Crystal & Symmetry & Method & Largest atomic spin magnetic moment [μ_B] \\
\hline
cubic In₂MnZnF₆ & Fm3̄m & r2SCAN+rVV10 & 4.416 \\